According to r2SCAN meta-GGA, barium tetragermanate (C2, no. 5) has a magnetic moment of 0.00 μ_B/atom.

According to DD-RSH-CAM with spin-orbit coupling, In6WO12 (R-3) has a computed DD-RSH-CAM direct–fundamental gap difference E_g,dir − E_g of 0.01 eV.

At the r2SCAN+rVV10 level, fcc La (Fm-3m) (no spin) shows a crystal density of 6.48 g/cm³, a cohesion energy of 4.22 eV atom⁻¹ and an electronic density of states at the Fermi level N(E_F) of 1.868 per eV per atom. When La (P63/mmc) is measured, the cohesive energy is 431 kJ/mol (heat of atomisation). When La (β, Fm-3m) is measured, the density is 6.17 g/cm³ (293 K).

At the r2SCAN, from the Fermi surface level, ZrCoGe (Pnma, no. 62) shows an average unscreened plasma frequency of 2.32 eV.

At the r2SCAN meta-GGA level, CeScSi (I4/mmm, no. 139) shows a magnetic moment of 0.68 μ_B/atom.

At the r2SCAN+rVV10 level, ordered In0.5Al0.5Sb (P-4m2, no. 115) shows a computed band gap E_g of 1.00 eV.

According to derived from HSE06, and from the study of self-trapping (r2SCAN, with the carrier's self-interaction removed), with any spin-orbit correction, ditellurium pentoxide (P21, no. 4) has a computed conduction band minimum relative to the small hole polaron level, with any spin-orbit correction to E_g of 1.52 eV.

At the BEEF-vdW, on RPBE's structures level, the (110) surface of MgAg8Cd3In4 (Pm-3m) (remark: relaxed again to a volume 9% larger than its try's) shows a COOH adsorption energy (BEEF-vdW) of -0.57 eV, an E_ads(COOH) − E_ads(HCOO) (BEEF-vdW) of 1.25 eV and a HCOO adsorption energy (BEEF-vdW) of -1.82 eV.